{"compound": "4H-SiC", "system": "(Cᵢ–Oᵢ) defect complex, 4H polytype, charge +1, spin 1/2, about Cs symmetry, nucleus: C with 1 O at 1.46 Å, 1 C at 1.48 Å and 2 Si at 1.86 Å, 1.48 Å from the atom with the most spin", "method": "PBEsol on HSE06 geometries", "isotropic ¹³C hyperfine coupling a [MHz]": -14.4, "axial ¹³C hyperfine coupling b (A∥ = a + 2b) [MHz]": 4.56, "net spin on the atom (in its Voronoi cell) [electrons]": 0.047}
{"compound": "MoSi2-type Ti₂Pd", "system": "relaxed using the r2SCAN functional", "method": "PBEsol + Boltzmann transport with a constant mean free path", "remark": "the same calculation in r2SCAN missed its lab check", "ordinary weak-field Hall coefficient at 295 K (negative if electron-like) (field along a) [×10⁻¹⁰ m³/C]": 0.431, "ordinary weak-field Hall coefficient at 295 K (negative if electron-like) (field along c) [×10⁻¹⁰ m³/C]": -0.246, "ordinary weak-field Hall coefficient at 295 K (negative if electron-like) (averaged over directions) [×10⁻¹⁰ m³/C]": 0.205}
{"compound": "elementary step MoBr₂* + * → MoBr* + Br* on Mo(111)", "method": "optB88-vdW//rev-vdW-DF2", "remark": "the same calculation in rev-vdW-DF2 missed its lab check; the saddle is mainly another motion than the bond's breaking", "activation barrier from the adsorbed reactant [eV]": 0.23}
{"compound": "gas-phase ion-pair formation e⁻ + AlMeEt → AlEt⁺ + CH3⁻ + e⁻", "method": "r²SCAN-D4//ωB97X-D3(BJ)", "remark": "not checked against measurements", "thermochemical threshold energy at 0 K [eV]": 9.43}
{"compound": "Al₂O₃/In₀.₅Ga₀.₅As(110)", "system": "Al atom (bonded to 5 O at 1.78 to 1.95 Å; 5.3 Å into the amorphous Al2O3 from the interface) in a stack", "method": "HSE06 ΔSCF", "remark": "atoms' shifts narrowly missed their lab check; one small model of the interface; the alloy is an ordered stand-in; the frozen core made Al's shifts 12% off in test molecules", "core-level Al 2p binding-energy shift (relative to the mean line inside the amorphous Al2O3) [eV]": 0.14}
{"compound": "isolated Na atom on unsupported graphene with a divacancy whose rim has 4 C sites occupied by O", "method": "rev-vdW-DF2 on r²SCAN+rVV10 geometries", "remark": "not checked against measurements", "barrier to pass through the sheet from where it lands [eV]": 0.99}
{"compound": "(1̄11)-oriented monoclinic HfO₂ after surface hydroxylation (2.3 × 10¹⁴ terminal and 2.3 × 10¹⁴ bridging OH groups/cm²)", "system": "C atom (in C9H21O3Ti; bonded to H, O and 2 C; one of 3 alike) of the adsorbed product of the step O-H* + Ti(OiPr)4 → O-Ti(OiPr)3* + iPrOH, θ = 0.76 nm⁻²", "method": "r²SCAN ΔSCF on r²SCAN+rVV10 geometries", "remark": "not checked against measurements; the product may have lower forms", "core-level C 1s binding-energy shift (relative to C bonded to H, O and 2 C in gaseous Ti(OiPr)4) [eV]": -0.42, "initial-state part of the C 1s shift (relative to C bonded to H, O and 2 C in gaseous Ti(OiPr)4) [eV]": 0.61, "final-state (screening) part of the C 1s shift (relative to C bonded to H, O and 2 C in gaseous Ti(OiPr)4) [eV]": -1.03}
{"compound": "W(110)/a-HfO₂/W(110) MIM structure with 6.2 added oxygen atoms per nm²", "system": "model's 59 O atoms bonded to three Hf in the amorphous HfO2 in a stack", "method": "PBEsol on r²SCAN geometries", "remark": "atoms' shifts narrowly missed their lab check; one small model of the interface; the stack has a lower, rebuilt form; the shift's zero is unsure by a few tenths of an eV", "mean initial-state O 1s binding-energy shift (relative to the mean line 3 to 5.5 Å from the metal in the amorphous HfO2) [eV]": -0.01, "lowest initial-state O 1s binding-energy shift (relative to the mean line 3 to 5.5 Å from the metal in the amorphous HfO2) [eV]": -0.45, "highest initial-state O 1s binding-energy shift (relative to the mean line 3 to 5.5 Å from the metal in the amorphous HfO2) [eV]": 0.55}
{"compound": "pair of neutral Ar and Mo atoms in vacuum", "system": "collision: head-on, energy: CM frame, electronic state: lowest found", "method": "scalar-relativistic LDA", "remark": "not checked against measurements", "distance of closest approach (at 1 eV) [Å]": 2.219, "distance of closest approach (at 3 eV) [Å]": 1.912, "distance of closest approach (at 10 eV) [Å]": 1.610, "distance of closest approach (at 30 eV) [Å]": 1.340, "distance of closest approach (at 100 eV) [Å]": 1.043, "distance of closest approach (at 300 eV) [Å]": 0.803}
{"compound": "amorphous indium zinc oxide (In:Zn = 1:1 in atomic ratio) with interstitial hydrogen", "system": "sample average", "method": "DD-PBE0", "remark": "a learned potential made the glass; not checked against measurements", "transition level below conduction band (+1/-1, between each charge's most stable site, counting only the hydride at -1) [eV]": -0.82}
{"compound": "the gas-phase dissociative electron attachment e⁻ + C2HCl3 → CHClCCl⁻ (as loosely held pieces) + Cl", "system": "parent molecule: trichloroethylene", "method": "PBE0-D3(BJ)//ωB97X-D3(BJ)", "remark": "not checked against measurements", "thermochemical threshold energy at 0 K [eV]": 1.13}
{"compound": "breaking of the silicon-silicon bond in SiH₂(OH)-Si(OH)₃ (a molecular model of silicon) by liquid water", "system": "neat H₂O, associative path, 3 added explicit H₂O", "method": "LC-ωPBE-D3(BJ)/SMD//B3LYP-D4", "remark": "this method missed its lab check", "Gibbs energy of the reactant complex relative to the separated reactants (25 °C) [kJ/mol]": 5.8, "Gibbs energy of the first transition state relative to the separated reactants (Si-O forms and H transfer, 25 °C) [kJ/mol]": 94.4, "Gibbs energy of the first intermediate relative to the separated reactants (adduct, 25 °C) [kJ/mol]": 92.6, "Gibbs energy of the second transition state relative to the separated reactants (Si-Si breaks, 25 °C) [kJ/mol]": 126.4, "Gibbs energy of the second intermediate relative to the separated reactants (with the bond broken and a new group on the center, 25 °C) [kJ/mol]": 100.0, "Gibbs energy of the third transition state relative to the separated reactants (3 H transfers, 25 °C) [kJ/mol]": 98.8}
{"compound": "Si", "space_group": "Fd-3m", "system": "In on Si's site at the coherent twin boundary on (111), charge 0, with its carrier, as in a heavily doped crystal, relative to its site in the bulk", "method": "HSE06 on r²SCAN geometries (VASP)", "remark": "not checked against measurements; the cell has little or no gap", "site energy (1.2 Å from the fault's middle, in hexagonal stacking) [eV]": -0.108, "site energy (2.0 Å from the fault's middle, in cubic stacking) [eV]": -0.077}
{"compound": "bare monoclinic ZrO2(-111)", "system": "ordered monolayer of the thiol C2H6S (R-SH → RS* + H*, R = ethyl, H* on a surface anion), 4.51 molecules per nm², 2 per cell", "method": "rev-vdW-DF2", "remark": "protons moved, so the layer isn't quite the equation's product", "mean number of bonds to the surface [per molecule]": 1.5, "mean bond length from the molecule's S to the surface's Zr [Å]": 2.81}
{"compound": "rutile cell of 8 TiO₂ formula units with 2 Ti replaced with Ca and 2 O atoms removed", "system": "lowest arrangement found, stress-free, space group Ima2, the ideal rutile cell's axes a ≤ b", "method": "r²SCAN+rVV10", "remark": "not checked against measurements; the rutile cell is probably only metastable; the rutile cell is partly reconstructed; undoped rutile TiO2 comes out much too soft; includes local shifts around the defects", "mean polar displacement of Ti along a [Å]": 0.004, "mean polar displacement of Ti along b [Å]": 0.004, "mean polar displacement of Ti along c [Å]": 0.000, "ionic polarization from formal charges [μC/cm²]": 7.9}
{"compound": "AlF₃ in the amorphous phase", "system": "reaction Al(CH3)3* → Al vacancy + Al(CH3)3(g) at a top Al atom (originally bonded to 5 F), 1.39 nm^2 surface supercell", "method": "RPBE//r²SCAN+rVV10", "remark": "not checked against measurements; a state may be metastable; one site of one small amorphous model", "desorption energy of the etch product [eV]": 0.11}